{"compound": "gaseous Cr(CO)4(SMe2)", "system": "name: tetracarbonyl(dimethyl sulfide)chromium", "method": "ωB97X-D3(BJ)", "largest carbon–chromium–sulfur bond angle [deg]": 166}